{"compound": "BaTl₂O₂", "space_group": "R-3m", "method": "r2SCAN+rVV10 shifted to the HSE06 gap", "calculated absorption onset relative to the band gap [eV]": 0.31, "direct absorption onset at α = 10 μm⁻¹ [eV]": 3.09, "α at 589 nm (direct transitions only) [per μm]": 0.00, "ideal solar cell efficiency η (thickness L = 0.5 μm, direct absorption) [%]": 8.5}
{"compound": "Ta₂La₂SrN₆", "space_group": "I4/mmm", "method": "r2SCAN shifted to the HSE06 gap", "calculated absorption onset relative to the band gap [eV]": 0.72, "direct absorption onset at α = 10 μm⁻¹ [eV]": 1.83, "α at 589 nm (direct transitions only) [per μm]": 9.3, "ideal solar cell efficiency η (thickness L = 0.5 μm, direct absorption) [%]": 14.9}
{"compound": "IrFeBr₆", "space_group": "P-31c", "method": "r2SCAN+U+rVV10 shifted to the HSE06 gap", "calculated absorption onset relative to the band gap [eV]": 0.03, "direct absorption onset at α = 10 μm⁻¹ [eV]": 1.96, "α at 589 nm (direct transitions only) [per μm]": 15, "ideal solar cell efficiency η (thickness L = 0.5 μm, direct absorption) [%]": 23.0}
{"compound": "Ag3Sc3TiS8", "space_group": "R-3m", "method": "r2SCAN shifted to the HSE06 gap", "calculated absorption onset relative to the band gap [eV]": 0.16, "direct absorption onset at α = 10 μm⁻¹ [eV]": 2.17, "α at 589 nm (direct transitions only) [per μm]": 8.4, "ideal solar cell efficiency η (thickness L = 0.5 μm, direct absorption) [%]": 24.4}
{"compound": "PuCrAcO₆", "space_group": "P-31c", "method": "r2SCAN shifted to the HSE06 gap", "calculated absorption onset relative to the band gap [eV]": 0.13, "direct absorption onset at α = 10 μm⁻¹ [eV]": 2.13, "α at 589 nm (direct transitions only) [per μm]": 7.8, "ideal solar cell efficiency η (thickness L = 0.5 μm, direct absorption) [%]": 21.2}
{"compound": "FeBi₁₂O₂₀", "space_group": "I222", "method": "r2SCAN+U shifted to the HSE06 gap", "calculated absorption onset relative to the band gap [eV]": 0.14, "direct absorption onset at α = 10 μm⁻¹ [eV]": 4.33, "α at 589 nm (direct transitions only) [per μm]": 0.23, "ideal solar cell efficiency η (thickness L = 0.5 μm, direct absorption) [%]": 16.5}
{"compound": "Cs5AgO2Se", "space_group": "P4/mmm", "method": "r2SCAN+rVV10 shifted to the HSE06 gap", "calculated absorption onset relative to the band gap [eV]": 0.63, "direct absorption onset at α = 10 μm⁻¹ [eV]": 3.46, "α at 589 nm (direct transitions only) [per μm]": 0.00, "ideal solar cell efficiency η (thickness L = 0.5 μm, direct absorption) [%]": 4.1}
{"compound": "WTe₂", "space_group": "P-6m2", "method": "r2SCAN+rVV10 shifted to the HSE06 gap", "calculated absorption onset relative to the band gap [eV]": 0.03, "direct absorption onset at α = 10 μm⁻¹ [eV]": 1.49, "α at 589 nm (direct transitions only) [per μm]": 19, "ideal solar cell efficiency η (thickness L = 0.5 μm, direct absorption) [%]": 32.4}
{"compound": "KMgSb", "space_group": "P4/nmm", "method": "r2SCAN+rVV10 shifted to the HSE06 gap", "calculated absorption onset relative to the band gap [eV]": 0.26, "direct absorption onset at α = 10 μm⁻¹ [eV]": 2.91, "α at 589 nm (direct transitions only) [per μm]": 0.35, "ideal solar cell efficiency η (thickness L = 0.5 μm, direct absorption) [%]": 16.6}
{"compound": "Sr3Ce2HfP6", "space_group": "C2/m", "method": "r2SCAN+rVV10 shifted to the HSE06 gap", "calculated absorption onset relative to the band gap [eV]": 0.59, "direct absorption onset at α = 10 μm⁻¹ [eV]": 1.45, "α at 589 nm (direct transitions only) [per μm]": 59, "ideal solar cell efficiency η (thickness L = 0.5 μm, direct absorption) [%]": 15.4}
{"compound": "TiPN₃", "space_group": "C2/c", "method": "r2SCAN shifted to the HSE06 gap", "calculated absorption onset relative to the band gap [eV]": 0.69, "direct absorption onset at α = 10 μm⁻¹ [eV]": 2.67, "α at 589 nm (direct transitions only) [per μm]": 0.066, "ideal solar cell efficiency η (thickness L = 0.5 μm, direct absorption) [%]": 11.3}
{"compound": "OsCs₂S₄", "space_group": "P2₁/m", "method": "r2SCAN+rVV10 shifted to the HSE06 gap", "calculated absorption onset relative to the band gap [eV]": 0.03, "direct absorption onset at α = 10 μm⁻¹ [eV]": 1.60, "α at 589 nm (direct transitions only) [per μm]": 13, "ideal solar cell efficiency η (thickness L = 0.5 μm, direct absorption) [%]": 31.5}